| crystal | space group | functional | atomic volume [Å3/atom] |
|---|---|---|---|
| Ag3AuIn2Ni6 | P3m1, trigonal | N12 | 15.7 |